Computed values

Q: What does TASK give for GeSi7 (space group P-4m2) (-1.5% uniaxial strain along [001])?
A: The calculated bandgap is 0.73 eV.

Task: estimate the PBEsol result for MgZnTe2 (space group R3m).
Answer: atomic volume 30.5 Å^3/atom